Computed values

5-fold site on the ScF₃(100) surface, ligand transfer F* + SiCl(CH3)3 → Cl* + SiF(CH3)3, which hands Cl to a top Sc atom (originally bonded to 5 F), surface unit cell of 1.62 nm²
functional: RPBE//r2SCAN+rVV10
remark: not checked against measurements
ΔE of the deepest bound state found vs. the separated reactants: -0.62 eV
ΔE_rxn from the most strongly bound state found to the separated products: 0.60 eV

reaction [Ti(H₂O)₆]³⁺ + HPO₄²⁻ ⇌ [Ti(H₂PO₄)(OH)(H₂O)₄]⁺ + H₂O in aqueous solution, ligand, in any protonation state: phosphate
functional: PBE0-D3(BJ)/SMD//B3LYP-D4 with 12 explicit outer waters
remark: the same calculation in ωB97M-V/SMD missed its lab check; the method's mean absolute error on like measurements is 3.3 log units
common logarithm of the equilibrium binding constant at 25 °C: 5.7